- rock-salt tantalum carbide, (001) facet, 11.2-Å-thick slab: MS2 electronic DOS in a window of about ±0.2 eV centered on the Fermi energy 0.323 states/eV per atom
- Sr2HfZrO6 (P21/c), (001) surface, 5.9 Å film: DFT-PBE theoretical Eg (direct) 3.216 eV